Within PBEsol, KLaTe2 (R-3m) is found to have a computed energy band gap of 1.52 eV.
BaPdZn2 (R-3m) (+3.6% biaxial strain in the (0001) plane, other dimensions held) was studied in r²SCAN, where its density of states within about 0.2 eV of the Fermi energy equals 0.529 states/eV per atom, its Fermi-surface average of vF equals 5.483 10⁵ m/s, its strain energy equals 29.13 meV atom⁻¹ and its mean in-plane stress σ∥ (positive = tensile) equals 4.961 GPa.
Within PBEsol, TaNb2N3 (P4/mmm) (remark: without LO-TO splitting) is found to have an ω_max(Γ) of 556 cm^-1.
Within HSE06, HfCuGe (P63/mmc) is found to have a formation energy from the elements of -0.50 eV/atom.
Co4HfNbSi4 (Cmmm) was studied in r2SCAN-L, where its volume per atom equals 12.9 Å³ per atom.
SrPtGe3 (I4mm) (+2.4% uniaxial strain along [001]) was studied in r²SCAN, where its computed energy band gap equals 0.00 eV. Measurements on unstrained SrPtGe3 (BaNiSn3 type, I4mm) find a band gap of 0 eV (a metal, no gap).
Within PET-MAD-S 1.6 (machine-learned potential), In2Al5Sb7 (R3m) (remark: without LO-TO splitting) is found to have an ω_max(Γ) of 320 cm^-1.
beta-BiAsO4 was studied in PET-OMAD-S (machine-learned potential), where its incompressibility equals 132 GPa.
Within r2SCAN+D3(BJ), RbKLi2Se2 (P4mm) (+1.5% biaxial strain in the (110) plane) is found to have a volume per atom of 25.4 Å³ per atom.
ZrVW (P4/nmm) was studied in MACE-MPA-0 (machine-learned potential), where its volume per atom equals 17.4 Å³ per atom.
Within PET-OMAD-S+D3(BJ) (machine-learned potential), InGa4PAs4 (R3m) (-0.75% biaxial strain in the (0001) plane) is found to have a strain energy of 1.256 meV atom⁻¹ and a mean in-plane stress σ∥ (positive = tensile) of -1.165 GPa.
Within r2SCAN+rVV10, Zr2WS6 (C2/m) (remark: doubtful: the cells may be in different spin or electronic states, so their differences needn't come from the stated change; without LO-TO splitting) is found to have an ω_max(Γ) of 357 cm^-1.